antimonselite (Sb2Se3), Na_i / DFT-HSE06 (remark: this charge state isn't settled) / distance from the Na atom to its nearest neighbour, Se (charge -1) 2.74 Å